rhombohedral IrNiSr2O6 (R-3) was studied in r2SCAN+U, where its volumetric mass density equals 7.12 g/cm3. Within r2SCAN meta-GGA, LuPaPt2 (Fm-3m) is found to have a volumetric mass density of 15.76 g/cm3, an energy of cohesion of 6.51 eV per atom and a D(E_F) of 1.391 per eV per atom. Mn2ScWO6 (P1) was studied in r2SCAN+U, where its volumetric mass density equals 6.18 g/cm3 and its E_compound − E_competing phases equals 35 meV/atom. Within r2SCAN meta-GGA, tetragonal Sn8Ni9CoTi8 (P-42m) is found to have a volumetric mass density of 7.55 g/cm3, an E_compound − E_competing phases of 38 meV/atom, an energy of cohesion of 4.74 eV per atom and a D(E_F) of 0.19 per eV per atom. monoclinic Fe2O3H2Cl2 (C2/m) was studied in r2SCAN+rVV10, where its volumetric mass density equals 3.29 g/cm3 and its energy of cohesion equals 4.12 eV per atom. Within r2SCAN+U, cubic WF3 (Fd-3m) is found to have a volumetric mass density of 4.65 g/cm3 and an E_compound − E_competing phases of 29 meV/atom. Within r2SCAN+D4, cubic TaSbO3 (F-43m) is found to have a volumetric mass density of 7.81 g/cm3 and an E_compound − E_competing phases of 222 meV/atom. Within r2SCAN meta-GGA, hexagonal Al3Zr2Hf2 (P6/mmm) (spin-paired calculation) is found to have a volumetric mass density of 7.61 g/cm3, an energy of cohesion of 5.47 eV per atom and a D(E_F) of 0.37 per eV per atom.